Simulation summary

At the DFT (PBEsol) level, the (11-20) surface of Na2TiTeO6 (R-3) (10.8 Å film) shows a CBM depth below vacuum of 4.78 eV. At the HISS level, the (10-11) facet of hexagonal strontium bismuth oxide (SrBi2O6) (P63/mcm, hexagonal) (8.8 Å thin film) shows a CBM depth below vacuum of 5.96 eV. According to CAM-B3LYP, pyrite-type SnN2 has a computed largest energy gap near the Fermi level of 5.372 eV and a computed energy of the lowest unoccupied state relative to the highest occupied state of 5.372 eV. According to DFT (r2SCAN), rhombohedral intermetallic La2RuNi3 (R-3m, rhombohedral) has an a-axis lattice constant of 5.151 Å and a unit cell dimension c of 13.12 Å. According to MS-PBEl, a neutral V(Al) center (site 3 of 4) in monoclinic indium gallium aluminum nitride (In3GaAl4N8) (Pm, monoclinic) (32-atom simulation cell, with respect to the elemental phases) (remark: doubtful: it includes the strain energy of another functional's geometry) has a formation energy of 8.43 eV. At the PET-OMat-S (machine-learned potential) level, tetragonal silver cadmium iodide (Ag2CdI4) (I-42m, tetragonal) shows a volume per atom of 40.5 Å3/atom. According to r2SCAN+rVV10, a Br(Se) center (next to 3 Hf) in trigonal Hf2ZrS4Se2 (P3m1, trigonal) (1-in-8 replacement) (remark: doubtful: it includes the strain energy of another functional's geometry) has a substitutional energy of -0.07 eV. At the DFT (PBEsol) level, a neutral Al-on-Fe antisite in TbFe4Al8 (I4/mmm) (26-atom cell) shows an average outward breathing displacement of the defect's nearest neighbours of 0.074 Å and a largest displacement magnitude among host-lattice atoms of 0.126 Å. According to hybrid DFT (HSE06), a neutral Cl vacancy (site 2 of 2) in KNaSn2Cl6 (R3) (40-atom cell) has a computed largest energy gap near the Fermi level of 2.092 eV and a computed energy of the lowest unoccupied state relative to the highest occupied state of 0.000 eV. According to hybrid DFT (HSE06), the (11-20) facet of trigonal In3AlAs2Sb2 (P3m1, trigonal) (4.4 Å thin film) (remark: doubtful: it includes the strain energy of another functional's geometry) has a surface energy γ of 0.32 J/m². According to hybrid DFT (HSE06), Se substituting for O (site 1 of 4) in Zn2SiO4-V (Imma) (1 in 16) has a computed largest energy gap near the Fermi level of 2.665 eV and a computed energy of the lowest unoccupied state relative to the highest occupied state of 2.665 eV. In experiments on undoped Zn2SiO4 (willemite, R-3), the band gap is 5.4 eV. According to DFT (r2SCAN), the (001) facet of monoclinic intermetallic RhPt8Al2 (C2/m, monoclinic) (5.9 Å thin film) has a mean nearest-neighbor separation of 2.577 Å, a film thickness (nucleus to nucleus) of 5.090 Å and a minimum atomic pair distance r_min of 2.532 Å. According to DFT (PBEsol), monoclinic barium gold silver phosphide (Ba8Au2AgP) (P2/m, monoclinic) has a DOS near EF (about ±0.4 eV) of 0.886 states/eV per atom. According to HSE12s, the (110) facet of monoclinic barium vanadium oxide (Ba2V2O7) (C2/m, monoclinic) (18.5 Å thin film) has a CBM depth below vacuum of 1.63 eV. At the rMS-RPBEl level, orthorhombic Pb4Se3Te (Imm2, orthorhombic) (remark: doubtful: it includes the strain energy of another functional's geometry) shows a ΔEf of -0.42 eV per atom. At the rev-vdW-DF2 level, monoclinic cesium cadmium indium phosphide (CsCdInP2) (C2/m, monoclinic) shows a direction-averaged hole mass mh (harmonic mean) of 0.753 m_0. According to DFT (r2SCAN), a neutral Zn vacancy (site 1 of 5) in HgZn5SeTe5 (Cm) (36-atom cell) has an average outward breathing displacement of the defect's nearest neighbours of -0.157 Å and a largest displacement magnitude among host-lattice atoms of 0.315 Å. According to PBEsol+DMFT, cubic intermetallic TiFeIrGa (F-43m, cubic) has a largest paramagnetic-state d-shell local moment at long times of 0.116 μB and a largest equal-time local magnetic moment of any d shell of 1.685 μB. At the DFT (PBEsol) level, Hf2TiGe2 (P4/mbm) shows a DOS near EF (about ±0.2 eV) of 0.835 states/eV per atom, a Hill shear modulus of 94.96 GPa, an E_VRH of 233.9 GPa, an elastic stiffness coefficient c11 of 267.9 GPa, an elastic stiffness coefficient c12 of 78.85 GPa and an elastic stiffness coefficient c13 of 97.80 GPa. According to DFT-LDA, the (010) facet of monoclinic magnesium cadmium selenide (MgCdSe2) (Cm, monoclinic) (8.5 Å thin film) has an ionization potential of 6.21 eV. At the rVV10 level, a sheet of MgPb2I6 (C2/m) (2 layers) shows a cleavage energy Ecl of 0.25 J/m². At the hybrid DFT (HSE06) level, the (111) facet of cubic nickel nitride (Ni8N) (Fm-3m, cubic) (4.1 Å thin film) (remark: doubtful: the cells may be in different spin or electronic states, so their differences needn't come from the stated change) shows an E_vac − EF of 4.45 eV. At the r2SCAN+SOC level, the (110) facet of monoclinic intermetallic BaCuSn (C2/m, monoclinic) (8.3 Å thin film) shows a DOS near EF (about ±0.2 eV) of 0.683 states/eV per atom. At the RS-DDH level, a S(O) center (site 2 of 3) in rhombohedral CaMg3C4O12 (R32, rhombohedral) (1-in-24 replacement) shows a computed largest energy gap near the Fermi level of 6.797 eV and a computed energy of the lowest unoccupied state relative to the highest occupied state of 6.797 eV.